Formula; System; Functional; Remark; Change in Griffith work of interfacial separation per solute atom (Rice-Wang, negative if embrittling), solute on the MoS2 fracture surface [eV]; Solute-induced change in the work of separation per unit area, with the solute left on the MoS2 fracture surface [J/m^2]
Cl at the coincidence interface of Cu(111) with two sheets of 2H-MoS2; A = 1.04 nm² per solute, coincidence lattice of 19:12 surface meshes, azimuthal rotation 6.6°, MoS2 strained by -0.2% and -0.2%; r2SCAN+rVV10; "the same calculation in r2SCAN missed its lab check; an idealized interface, with no sites tried inside the MoS2; includes a transfer of charge that parted faces wouldn't have"; 0.31; 0.05